DFT results

Sn2TeSeO10 [C2] / r2SCAN-L / optical absorption threshold at 10 per micron 3.134 eV / reflectivity at 589 nm 12.65 % / 589 nm refractive index 2.103 / k (589 nm) 0.039 / 193 nm refractive index 1.889 / k (193 nm) 0.428
SrMgAu2Ga2 [P-3m1], Sn substituting for Mg, 1 in 9 / N12 (remark: doubtful: it includes the strain energy of another functional's geometry) / substitutional energy 0.68 eV
(10-10) HfIrGe surface [P6_3mc], d_slab = 11.0 Å / GGA-PBEsol (remark: doubtful: the cells may differ in a second way, such as a distortion that only some of them made, so their differences needn't come from the stated change) / DOS near E_F (about ±0.2 eV) 0.637 states/eV per atom
(110) pyroxene-type iron metagermanate surface, d_slab = 13.0 Å / r²SCAN / calculated bandgap energy 0.00 eV
Sr5Pb3F [Fmmm], In replacing Pb (In_Pb) (9-fold site), substitution level 1/12 / r²SCAN / DOS near E_F (about ±0.4 eV) 0.564 states/eV per atom
Mg2MnI6 [P-31m] / rVV10 / elastic tensor component C44 6.36 GPa / largest local magnetic moment (spin contribution) 4.514 μ_B / VRH Poisson's ratio 0.282
(100) VBiO3 surface [Pnma], d_slab = 11.2 Å / HSE12 / largest local magnetic moment (spin contribution) 1.628 μ_B
corundum-type V2O3 [R-3c], (11-20) surface, 9.5 Å film / GGA-PBEsol / DOS near E_F (about ±0.2 eV) 0.509 states/eV per atom / near-E_F spin polarization 34.22 % / largest local magnetic moment (spin contribution) 1.008 μ_B
Fe2Pt4Ni3 [C2/m] / GGA-PBEsol / longitudinal sound speed in the polycrystalline material 4.947 km s⁻¹ / aggregate shear-wave velocity V_S 2.556 km s⁻¹ / Debye temperature derived from elastic moduli 363.8 K
In2AlPAs2 [I-4m2] / TPSSh / calculated widest band gap in the vicinity of the Fermi level 1.331 eV / calculated highest occupied to lowest unoccupied eigenvalue gap 1.331 eV
Pt4SSe5Te2 [P3m1], Cl replacing Se (Cl_Se) (site 1 of 5), substitution level 1/15 / rev-vdW-DF2 (remark: doubtful: it includes the strain energy of another functional's geometry) / substitutional energy 0.18 eV
TiCrAs [P-62m] / GGA-PBEsol / DOS near E_F (about ±0.2 eV) 0.591 states/eV per atom